Relaxed structures from a DFT study of interstitial F at the Sb core of the 30° Shockley partial in GaSb (F-43m)

They can include metastable forms and reference structures, such as a clean host or a free molecule. Learned potentials proposed many of the starting structures, and made any amorphous part.

The defect in the dipole's cell (FGa288Sb288, charge +1), relaxed in r2SCAN:
577
Lattice="23.1983 -21.2788 1.0439 21.9976 21.2788 -0.9209 0 0 17.3492" pbc="T T T"
Sb 13.537 10.209 -0.385
Ga 31.078 11.063 -0.315
Sb 18.622 6.64 -0.193
Sb 26.137 6.621 -0.163
Ga 21.132 7.512 -0.16
Ga 28.631 7.501 -0.222
Sb 21.091 10.165 -0.175
Sb 28.596 10.153 -0.227
Ga 23.597 11.037 -0.17
Ga 16.064 11.07 -0.246
Sb 16.075 13.729 -0.218
Ga 26.084 14.563 -0.165
Sb 23.72 3.083 -0.075
Ga 18.706 3.988 -0.12
Ga 26.212 3.969 -0.104
Sb 23.585 13.691 -0.132
Ga 18.598 14.6 -0.143
Sb 26.09 17.215 -0.081
Sb 18.654 17.257 -0.055
Ga 21.174 18.151 -0.026
Sb 14.021 -0.487 0.141
Ga 23.834 0.43 0.053
Ga 16.469 0.453 0.059
Ga 14.036 -3.151 0.3
Ga 29.065 -3.097 0.264
Sb 31.691 -7.502 0.433
Sb 34.225 -3.878 0.434
Ga 11.601 -6.809 0.493
Ga 34.21 -6.562 0.536
Sb 11.613 -4.188 0.493
Sb 9.078 -7.583 0.637
Ga 6.579 -3.204 0.788
Ga 36.771 -3.036 0.929
Sb 6.6 -0.538 0.982
Ga 4.185 0.454 1.054
Sb 44.586 -0.461 1.182
Ga 42.111 0.446 1.245
Sb 4.478 3.108 1.325
Sb 36.93 -0.391 1.405
Ga 7.002 4.032 1.476
Sb 7.171 6.678 1.468
Ga 37.314 4.058 1.621
Sb 37.353 6.696 1.657
Ga 9.723 7.507 1.714
Sb 34.831 3.219 1.824
Ga 32.364 7.563 1.797
Sb 32.343 10.202 1.824
Ga 12.26 11.102 1.757
Sb 29.892 6.633 1.937
Sb 14.846 6.657 1.874
Sb 17.326 10.189 1.938
Sb 10.362 -0.646 2.005
Sb 12.526 3.057 1.954
Ga 14.999 4.007 2.01
Ga 29.953 3.978 2.005
Sb 22.385 6.624 2.019
Ga 17.362 7.535 1.962
Ga 24.886 7.502 2.008
Sb 24.848 10.155 1.995
Ga 27.347 11.032 1.951
Ga 19.841 11.059 1.993
Sb 19.842 13.715 2.03
Sb 27.334 13.683 1.985
Ga 22.352 14.593 2.048
Sb 32.518 -0.438 2.132
Sb 19.963 3.092 2.076
Sb 27.47 3.086 2.067
Ga 22.463 3.972 2.081
Sb 22.391 17.249 2.137
Ga 24.894 18.14 2.118
Sb 25.135 -0.456 2.212
Ga 20.104 0.443 2.243
Ga 27.626 0.432 2.168
Ga 22.751 -17.264 2.349
Sb 17.615 -0.45 2.288
Ga 12.759 0.416 2.267
Sb 20.252 -18.167 2.381
Sb 22.825 -14.61 2.428
Ga 25.332 -13.721 2.442
Ga 22.828 -6.641 2.439
Sb 22.77 -3.987 2.37
Ga 17.755 -3.104 2.394
Ga 25.273 -3.107 2.374
Ga 17.845 -13.706 2.493
Sb 17.851 -11.056 2.519
Sb 25.364 -11.065 2.471
Ga 20.348 -10.174 2.472
Ga 27.877 -10.184 2.516
Sb 20.327 -7.522 2.455
Sb 27.875 -7.526 2.49
Ga 15.313 -6.66 2.534
Sb 15.272 -4.006 2.48
Sb 30.351 -3.98 2.477
Ga 32.861 -3.054 2.53
Ga 30.39 -6.639 2.575
Ga 10.336 -3.246 2.609
Sb 32.94 -11.093 2.687
Ga 12.847 -10.212 2.656
Sb 12.83 -7.566 2.685
Sb 35.476 -7.499 2.741
Ga 34.807 0.707 2.66
Ga 7.833 -6.731 2.831
Sb 7.851 -4.09 2.894
Ga 38.01 -6.652 2.984
Ga 8.095 0.433 2.993
Sb 38.061 -3.991 3.071
Ga 40.609 -3.126 3.168
Sb 3.026 -0.469 3.23
Ga 0.556 0.451 3.291
Sb 40.882 -0.472 3.4
Ga 38.417 0.395 3.502
Sb 8.441 3.051 3.506
Sb 38.534 3.087 3.733
Ga 36.11 7.564 3.844
Ga 11.013 3.906 3.937
Sb 11.008 6.588 3.904
Ga 33.628 4.17 3.984
Sb 33.592 6.777 3.978
Ga 13.535 7.511 4.011
Sb 13.523 10.187 3.954
Ga 31.098 11.046 4.022
Sb 18.619 6.636 4.149
Ga 28.642 7.513 4.112
Sb 28.603 10.163 4.109
Ga 16.047 11.066 4.093
Sb 16.059 13.731 4.125
Sb 16.221 3.092 4.209
Sb 31.213 3.089 4.157
Ga 18.721 3.983 4.24
Ga 26.215 3.967 4.232
Sb 26.149 6.622 4.172
Ga 21.128 7.513 4.18
Sb 21.096 10.168 4.163
Ga 23.603 11.048 4.168
Sb 23.605 13.705 4.202
Ga 18.584 14.597 4.202
Ga 26.109 14.587 4.171
Sb 26.154 17.247 4.248
Ga 31.277 0.408 4.311
Sb 23.725 3.085 4.261
Sb 18.631 17.254 4.298
Ga 21.149 18.148 4.32
Sb 21.398 -0.452 4.398
Sb 28.808 -0.458 4.392
Ga 16.311 0.441 4.433
Ga 23.884 0.435 4.374
Sb 23.963 -18.164 4.52
Ga 21.51 -3.104 4.529
Ga 19.014 -17.269 4.571
Ga 26.47 -17.255 4.563
Sb 19.078 -14.612 4.643
Sb 26.586 -14.601 4.614
Ga 21.576 -13.721 4.607
Sb 21.595 -11.065 4.638
Ga 24.1 -10.181 4.637
Sb 24.086 -7.527 4.617
Ga 26.596 -6.65 4.644
Ga 19.074 -6.643 4.625
Sb 19.018 -3.991 4.561
Sb 26.543 -3.997 4.566
Ga 14.014 -3.131 4.649
Ga 29.049 -3.101 4.608
Sb 13.807 -0.481 4.552
Ga 29.109 -13.713 4.683
Sb 29.152 -11.052 4.7
Ga 16.603 -10.179 4.699
Sb 16.581 -7.53 4.688
Sb 14.117 -11.08 4.791
Ga 31.68 -10.173 4.828
Sb 31.696 -7.499 4.769
Ga 11.546 -6.648 4.844
Sb 34.244 -3.879 4.768
Ga 34.218 -6.563 4.87
Sb 11.522 -3.974 4.856
Sb 9.078 -7.586 4.981
Ga 6.665 -3.154 5.099
Ga 36.812 -3.079 5.245
Sb 6.907 -0.485 5.213
Ga 34.896 0.701 5.172
Ga 4.407 0.446 5.335
Sb 44.495 -0.462 5.558
Ga 42.019 0.449 5.636
Sb 4.592 3.104 5.63
Sb 37.178 -0.461 5.688
Ga 7.135 3.986 5.67
Sb 7.192 6.648 5.794
Ga 37.34 4.065 5.917
Sb 37.361 6.702 5.991
Ga 9.722 7.509 6.028
Sb 34.874 3.199 6.074
Ga 12.258 11.104 6.093
Sb 12.329 3.025 6.197
Sb 14.81 6.623 6.212
Ga 32.358 7.569 6.182
Sb 32.344 10.204 6.185
Ga 14.86 3.958 6.304
Ga 29.945 3.981 6.304
Sb 29.886 6.635 6.276
Ga 17.334 7.511 6.298
Ga 24.89 7.501 6.34
Sb 17.314 10.171 6.27
Sb 24.848 10.154 6.331
Ga 19.833 11.047 6.327
Ga 27.346 11.027 6.29
Sb 27.328 13.677 6.328
Sb 32.747 -0.379 6.413
Sb 19.979 3.091 6.422
Sb 27.464 3.084 6.407
Ga 22.474 3.973 6.425
Sb 22.39 6.625 6.354
Sb 19.845 13.704 6.361
Ga 22.355 14.591 6.378
Ga 24.912 18.151 6.433
Ga 20.134 0.441 6.543
Sb 22.406 17.248 6.46
Sb 17.654 -0.457 6.566
Sb 25.098 -0.46 6.578
Ga 27.577 0.431 6.551
Sb 20.231 -18.165 6.729
Ga 22.733 -17.26 6.702
Sb 22.766 -3.99 6.713
Ga 17.76 -3.109 6.722
Ga 25.267 -3.11 6.714
Sb 22.82 -14.606 6.77
Ga 17.851 -13.701 6.826
Ga 25.329 -13.712 6.782
Sb 25.365 -11.056 6.809
Ga 20.348 -10.173 6.812
Sb 20.324 -7.521 6.799
Sb 27.885 -7.514 6.828
Ga 22.825 -6.643 6.781
Sb 15.28 -4.013 6.804
Sb 30.375 -3.957 6.808
Ga 12.57 0.418 6.764
Sb 17.851 -11.053 6.86
Ga 27.881 -10.174 6.858
Ga 15.321 -6.666 6.861
Ga 30.404 -6.621 6.908
Ga 32.889 -3.014 6.852
Sb 32.944 -11.093 7.022
Ga 12.85 -10.222 6.96
Sb 12.838 -7.58 6.955
Sb 35.471 -7.497 7.082
Ga 10.305 -3.262 7.137
Ga 7.82 -6.732 7.169
Ga 38.001 -6.647 7.335
Sb 7.817 -4.092 7.255
Sb 38.039 -3.985 7.439
Ga 40.581 -3.115 7.519
Sb 3.097 -0.457 7.476
Ga 7.938 0.476 7.494
Ga 0.621 0.454 7.561
Sb 10.289 -0.67 7.748
Sb 40.754 -0.452 7.796
Ga 38.27 0.486 7.942
Sb 8.397 3.09 7.862
Sb 38.501 3.145 8.086
Sb 10.99 6.585 8.234
Ga 36.108 7.569 8.181
Ga 10.98 3.901 8.276
Ga 33.643 4.007 8.297
Sb 33.628 6.664 8.305
Ga 13.517 7.508 8.345
Sb 13.52 10.184 8.288
Sb 28.597 10.15 8.447
Ga 16.048 11.056 8.427
Ga 31.079 11.057 8.359
Sb 16.179 3.088 8.505
Sb 31.179 3.119 8.484
Sb 18.616 6.638 8.481
Sb 26.138 6.62 8.512
Ga 21.128 7.512 8.514
Ga 28.632 7.499 8.453
Sb 21.091 10.166 8.499
Ga 23.598 11.043 8.504
Sb 16.069 13.719 8.456
Sb 23.592 13.699 8.541
Ga 18.592 14.595 8.53
Ga 26.092 14.58 8.508
Ga 31.406 0.476 8.555
Sb 23.729 3.081 8.602
Ga 18.684 3.986 8.555
Ga 26.218 3.968 8.572
Sb 26.115 17.236 8.586
Sb 18.651 17.252 8.618
Ga 21.171 18.15 8.644
Sb 28.914 -0.448 8.69
Ga 16.466 0.45 8.736
Ga 23.836 0.428 8.729
Sb 24.005 -18.163 8.836
Ga 26.524 -17.262 8.847
Sb 14.021 -0.482 8.825
Sb 21.346 -0.454 8.751
Ga 19.005 -17.264 8.918
Sb 26.597 -14.607 8.938
Ga 21.573 -13.718 8.947
Sb 19.004 -3.989 8.904
Sb 26.554 -3.985 8.901
Ga 21.499 -3.105 8.869
Ga 29.065 -3.097 8.939
Sb 19.073 -14.607 8.984
Ga 29.121 -13.732 9.001
Sb 21.598 -11.063 8.976
Sb 29.156 -11.066 9.033
Ga 16.591 -10.183 9.039
Ga 24.103 -10.178 8.975
Sb 16.565 -7.531 9.032
Sb 24.094 -7.523 8.954
Ga 19.06 -6.643 8.967
Ga 26.603 -6.64 8.979
Ga 14.036 -3.146 8.979
Sb 14.094 -11.059 9.133
Sb 31.69 -7.499 9.107
Sb 34.224 -3.876 9.108
Ga 31.678 -10.175 9.16
Ga 11.61 -6.829 9.174
Ga 34.209 -6.561 9.21
Sb 11.627 -4.215 9.181
Sb 9.082 -7.591 9.309
Ga 6.603 -3.143 9.439
Ga 36.77 -3.035 9.604
Sb 6.642 -0.462 9.597
Ga 4.206 0.474 9.715
Sb 44.581 -0.462 9.849
Ga 42.109 0.447 9.917
Sb 4.563 3.115 9.973
Ga 7.116 3.994 10.016
Sb 36.929 -0.391 10.081
Sb 7.181 6.653 10.142
Ga 37.312 4.059 10.298
Sb 37.352 6.697 10.333
Ga 9.716 7.512 10.356
Ga 12.259 11.103 10.427
Sb 12.368 3.045 10.51
Sb 34.83 3.219 10.501
Sb 14.823 6.639 10.537
Ga 32.365 7.563 10.473
Sb 32.344 10.202 10.501
Ga 14.878 3.981 10.63
Sb 29.893 6.632 10.612
Ga 17.342 7.52 10.633
Sb 17.316 10.177 10.61
Ga 27.345 11.029 10.623
Sb 10.368 -0.681 10.673
Sb 19.962 3.09 10.739
Sb 27.474 3.085 10.744
Ga 29.956 3.977 10.681
Sb 22.384 6.623 10.691
Ga 24.885 7.501 10.681
Sb 24.846 10.153 10.668
Ga 19.833 11.052 10.665
Sb 19.838 13.709 10.702
Sb 27.331 13.679 10.656
Ga 22.348 14.59 10.719
Sb 32.518 -0.437 10.807
Ga 27.628 0.432 10.844
Ga 22.462 3.971 10.752
Sb 22.39 17.247 10.806
Ga 24.894 18.139 10.779
Sb 25.136 -0.456 10.887
Ga 12.735 0.436 10.936
Ga 20.103 0.441 10.919
Ga 22.755 -17.263 11.014
Sb 22.772 -3.988 11.046
Ga 25.274 -3.107 11.049
Sb 17.614 -0.45 10.965
Sb 20.254 -18.167 11.054
Sb 22.828 -14.609 11.101
Ga 25.337 -13.724 11.11
Sb 25.365 -11.066 11.145
Ga 20.347 -10.174 11.147
Sb 20.328 -7.522 11.131
Ga 22.829 -6.641 11.114
Ga 17.754 -3.103 11.071
Ga 17.845 -13.705 11.169
Sb 17.851 -11.056 11.195
Ga 27.878 -10.18 11.185
Sb 27.874 -7.523 11.164
Ga 15.312 -6.659 11.211
Ga 30.39 -6.638 11.249
Sb 15.27 -4.004 11.159
Sb 30.352 -3.979 11.152
Ga 32.861 -3.053 11.205
Ga 12.848 -10.215 11.337
Ga 10.335 -3.27 11.288
Ga 34.807 0.707 11.336
Sb 32.943 -11.09 11.357
Sb 12.831 -7.571 11.372
Sb 35.477 -7.498 11.414
Ga 7.827 -6.733 11.492
Sb 7.841 -4.093 11.545
Ga 38.01 -6.652 11.657
Sb 38.061 -3.991 11.745
Ga 8.106 0.431 11.654
Ga 40.609 -3.127 11.84
Sb 3.022 -0.468 11.877
Ga 0.553 0.451 11.953
Sb 40.883 -0.472 12.073
Ga 38.417 0.395 12.176
Sb 8.449 3.054 12.159
Sb 38.535 3.086 12.407
Ga 36.11 7.563 12.521
Ga 11.011 3.913 12.593
Sb 11.01 6.592 12.554
Sb 13.523 10.187 12.625
Ga 33.628 4.171 12.662
Sb 33.591 6.778 12.654
Ga 13.537 7.512 12.68
Ga 31.096 11.051 12.695
Sb 16.193 3.09 12.824
Sb 31.213 3.089 12.834
Sb 18.612 6.632 12.817
Sb 26.149 6.622 12.846
Ga 28.641 7.514 12.786
Sb 21.091 10.163 12.835
Sb 28.602 10.165 12.782
Ga 23.597 11.04 12.84
Ga 16.048 11.066 12.766
Sb 16.06 13.73 12.798
Ga 26.098 14.571 12.842
Sb 23.725 3.085 12.932
Ga 18.702 3.978 12.888
Ga 26.215 3.968 12.905
Ga 21.123 7.508 12.852
Sb 23.596 13.695 12.875
Ga 18.584 14.596 12.875
Sb 26.13 17.227 12.916
Ga 23.885 0.435 13.048
Ga 31.278 0.408 12.987
Sb 18.633 17.254 12.97
Ga 21.151 18.147 12.991
Sb 21.399 -0.451 13.072
Sb 28.808 -0.457 13.068
Ga 16.3 0.446 13.105
Sb 23.978 -18.165 13.18
Ga 19.015 -17.27 13.242
Ga 26.491 -17.256 13.171
Sb 19.019 -3.99 13.236
Sb 26.543 -3.996 13.241
Ga 21.511 -3.103 13.204
Sb 13.792 -0.471 13.218
Sb 19.079 -14.613 13.317
Sb 26.591 -14.603 13.285
Ga 21.577 -13.722 13.278
Ga 29.11 -13.704 13.33
Sb 21.595 -11.065 13.312
Ga 24.1 -10.182 13.309
Sb 24.087 -7.527 13.292
Ga 19.075 -6.643 13.301
Ga 26.596 -6.65 13.318
Ga 14.003 -3.123 13.322
Ga 29.05 -3.101 13.284
Sb 29.153 -11.047 13.368
Ga 16.603 -10.179 13.375
Sb 16.582 -7.53 13.364
Sb 31.697 -7.499 13.444
Sb 34.245 -3.879 13.442
Sb 14.118 -11.082 13.47
Ga 31.682 -10.175 13.498
Ga 11.542 -6.641 13.526
Ga 34.218 -6.563 13.543
Sb 11.51 -3.963 13.545
Sb 9.072 -7.578 13.65
Ga 6.639 -3.204 13.752
Sb 6.853 -0.546 13.824
Ga 34.897 0.701 13.848
Ga 36.814 -3.079 13.919
Ga 4.377 0.428 13.995
Sb 44.498 -0.463 14.226
Ga 7.06 4.047 14.196
Ga 42.022 0.448 14.308
Sb 4.544 3.093 14.301
Sb 37.18 -0.462 14.363
Sb 7.19 6.682 14.458
Ga 37.342 4.063 14.592
Sb 34.875 3.198 14.75
Sb 37.363 6.7 14.666
Ga 9.739 7.508 14.678
Sb 12.412 3.043 14.824
Ga 12.263 11.106 14.765
Sb 14.823 6.635 14.881
Ga 32.357 7.573 14.857
Sb 17.319 10.177 14.944
Sb 32.341 10.209 14.859
Ga 14.933 3.974 14.958
Ga 29.943 3.982 14.979
Sb 22.388 6.625 15.026
Sb 29.885 6.637 14.951
Ga 17.346 7.519 14.972
Ga 24.889 7.501 15.013
Sb 24.847 10.153 15.005
Ga 19.837 11.049 15.001
Ga 27.346 11.029 14.964
Sb 19.844 13.706 15.036
Sb 27.327 13.679 15.001
Sb 32.748 -0.379 15.088
Sb 19.968 3.092 15.079
Sb 27.462 3.086 15.082
Ga 22.467 3.972 15.091
Ga 22.354 14.589 15.053
Sb 22.401 17.247 15.135
Ga 24.908 18.14 15.108
Sb 17.65 -0.453 15.235
Ga 20.132 0.443 15.214
Ga 27.576 0.432 15.226
Sb 25.099 -0.459 15.253
Sb 20.237 -18.166 15.397
Ga 22.74 -17.262 15.361
Sb 22.819 -14.607 15.441
Ga 25.326 -13.713 15.448
Sb 22.767 -3.989 15.388
Ga 17.758 -3.106 15.394
Ga 25.268 -3.109 15.389
Ga 12.581 0.445 15.437
Ga 17.853 -13.702 15.5
Sb 17.853 -11.054 15.534
Sb 25.365 -11.057 15.481
Ga 20.349 -10.174 15.486
Ga 27.88 -10.173 15.527
Sb 20.325 -7.522 15.473
Sb 27.885 -7.514 15.502
Ga 15.32 -6.664 15.534
Ga 22.826 -6.642 15.455
Sb 15.277 -4.011 15.472
Sb 30.376 -3.958 15.483
Ga 32.89 -3.015 15.526
Ga 12.848 -10.219 15.637
Sb 12.836 -7.576 15.632
Ga 30.404 -6.622 15.582
Sb 32.947 -11.093 15.698
Sb 35.472 -7.496 15.756
Ga 7.821 -6.726 15.842
Ga 10.279 -3.202 15.814
Sb 7.805 -4.084 15.929
Ga 38.003 -6.646 16.008
Sb 38.041 -3.984 16.113
Ga 7.787 0.298 16.147
Ga 40.584 -3.115 16.192
Sb 3.089 -0.466 16.153
Ga 0.615 0.448 16.236
Sb 10.257 -0.585 16.433
Sb 40.759 -0.452 16.47
Sb 7.748 2.938 16.498
Ga 38.273 0.485 16.616
Sb 38.506 3.143 16.759
Sb 11.02 6.647 16.92
Ga 36.109 7.568 16.855
F 9.797 3.071 17.001
Ga 11.501 4.047 17.045
Ga 33.643 4.008 16.971
Sb 33.627 6.665 16.978
Ga 13.558 7.544 17.024
Ga 31.405 0.476 17.23
Sb 16.204 3.095 17.185
Sb 31.178 3.118 17.158
Sb 21.344 -0.451 17.423
Sb 28.914 -0.448 17.364
Sb 23.987 -18.167 17.509
Ga 26.494 -17.254 17.526
Ga 21.498 -3.103 17.542
Ga 19.011 -17.266 17.589
Sb 26.587 -14.602 17.612
Ga 21.574 -13.72 17.62
Sb 21.599 -11.064 17.65
Ga 24.104 -10.179 17.649
Sb 24.094 -7.524 17.628
Ga 19.06 -6.642 17.64
Sb 19.004 -3.988 17.575
Sb 26.554 -3.986 17.576
Sb 19.074 -14.609 17.658
Ga 29.107 -13.727 17.671
Sb 29.153 -11.062 17.706
Ga 16.592 -10.183 17.712
Sb 16.566 -7.531 17.704
Ga 26.604 -6.642 17.654
Sb 14.095 -11.061 17.806
Ga 31.679 -10.179 17.836
